First-principles data

Within PBEsol+DMFT, the V_Cr^{×} defect in Au1 Cr4 Ga1 S8 (F-43m) (simulation box of 28 atoms) (remark: not the ground state) is found to have a largest lasting magnetic moment of any d shell in the paramagnetic regime of 3.098 μ_B and a largest equal-time local magnetic moment of any d shell of 3.316 μ_B.
Co4B3 (C2/c) was studied in PBEsol+DMFT, where its largest lasting magnetic moment of any d shell in the paramagnetic regime equals 0.301 μ_B and its largest equal-time local magnetic moment of any d shell equals 1.464 μ_B.
Within PBEsol+DMFT, Nb5V3C3N5 (P3m1) is found to have a largest lasting magnetic moment of any d shell in the paramagnetic regime of 0.236 μ_B and a largest equal-time local magnetic moment of any d shell of 1.739 μ_B.
The (101) face of Fe4 Rh1 Zr5 (P4/mmm) (6.2 Å thick film) was studied in PBEsol+DMFT, where its largest lasting magnetic moment of any d shell in the paramagnetic regime equals 2.060 μ_B and its largest equal-time local magnetic moment of any d shell equals 2.444 μ_B.
The (100) face of Co1 Pd1 Pt1 V1 (I-4m2) (3.7 Å thick film) was studied in PBEsol+DMFT, where its largest lasting magnetic moment of any d shell in the paramagnetic regime equals 0.557 μ_B, its largest equal-time local magnetic moment of any d shell equals 2.004 μ_B and its quasiparticle mass renormalisation equals 1.565.
Al2 Co3 Ti2 (R3m) was studied in PBEsol+DMFT, where its largest lasting magnetic moment of any d shell in the paramagnetic regime equals 0.447 μ_B, its largest equal-time local magnetic moment of any d shell equals 1.657 μ_B and its quasiparticle mass renormalisation equals 1.573.
Within PBEsol+DMFT, ScTiMn4 (F-43m) is found to have a largest lasting magnetic moment of any d shell in the paramagnetic regime of 0.798 μ_B and a largest equal-time local magnetic moment of any d shell of 2.212 μ_B.
Within PBEsol+DMFT, the (001) face of Al8 Cr1 (I4/mmm) (5.9 Å thick film) is found to have a largest lasting magnetic moment of any d shell in the paramagnetic regime of 4.053 μ_B and a largest equal-time local magnetic moment of any d shell of 4.183 μ_B.
Within PBEsol+DMFT, the Cu_i^{×} defect in chromium sulfide chloride (Pmmn) (simulation box of 24 atoms) is found to have a largest lasting magnetic moment of any d shell in the paramagnetic regime of 3.251 μ_B and a largest equal-time local magnetic moment of any d shell of 3.437 μ_B.
The Cl_O defect in Cu2 O4 Y1 (C2/c) (1 out of 16) was studied in PBEsol+DMFT, where its largest lasting magnetic moment of any d shell in the paramagnetic regime equals 0.683 μ_B and its largest equal-time local magnetic moment of any d shell equals 0.904 μ_B.
Within PBEsol+DMFT, the V_Ba^{×} defect in Ba2 Fe3 La1 O9 (P-3m1) (simulation box of 45 atoms) is found to have a largest lasting magnetic moment of any d shell in the paramagnetic regime of 4.021 μ_B and a largest equal-time local magnetic moment of any d shell of 4.146 μ_B.
The (001) face of Ni2 Pt1 (I4_1/amd) (5.5 Å thick film) was studied in PBEsol+DMFT, where its largest lasting magnetic moment of any d shell in the paramagnetic regime equals 0.635 μ_B, its largest equal-time local magnetic moment of any d shell equals 1.070 μ_B and its quasiparticle mass renormalisation equals 2.599.
Within PBEsol+DMFT, the (0001) surface of IrCo (R-3m) (8.3 Å film) is found to have a largest lasting magnetic moment of any d shell in the paramagnetic regime of 0.893 μ_B, a largest equal-time local magnetic moment of any d shell of 1.683 μ_B and a quasiparticle mass renormalisation of 1.982.
Al1 Cu3 S4 (I-42m) was studied in PBEsol+DMFT, where its largest lasting magnetic moment of any d shell in the paramagnetic regime equals 0.037 μ_B and its largest equal-time local magnetic moment of any d shell equals 0.487 μ_B.
copper(III) fluoride (R-3c) was studied in PBEsol+DMFT, where its largest lasting magnetic moment of any d shell in the paramagnetic regime equals 1.784 μ_B and its largest equal-time local magnetic moment of any d shell equals 1.835 μ_B.
Within PBEsol+DMFT, Fe2 Nb1 (Fd-3m) is found to have a largest lasting magnetic moment of any d shell in the paramagnetic regime of 0.854 μ_B and a largest equal-time local magnetic moment of any d shell of 2.020 μ_B.